H-terminated Si(100)-(2×1) with one H per dimer atom, reaction Si-H* + AlCl3 → Si-AlCl2* + HCl (ligand exchange on a hydrogen-ended surface), cell cross-section 1.18 nm² parallel to the surface / HSE06-D3(BJ)//r2SCAN+rVV10 (remark: not checked against measurements) / activation barrier relative to the adsorbed state 1.43 eV / ΔETS with reactants at infinite separation as reference 0.54 eV / backward barrier from the adsorbed products 0.41 eV / Ea,overall incl. desorption (largest energy increase from any state to a later one) 1.61 eV
product surface of O-H* + MoO2Br2 → O-MoO2Br* + HBr on methylated amorphous SiO2 (a model for SiOCH with 2.8 Si-CH3 and 1.4 OH per square nanometer), reaction MoO2Br* + H2 → MoHOBr(OH)*, cell footprint 1.45 nm² / optB88-vdW//r2SCAN+rVV10 (remark: not checked against measurements; one patch of a glass that a learned potential made; the slab may have a lower form) / activation energy from the adsorbed state 1.73 eV / ΔE‡ relative to the separated reactants 1.64 eV / final-state energy with products adsorbed, relative to reactants at infinite separation 0.63 eV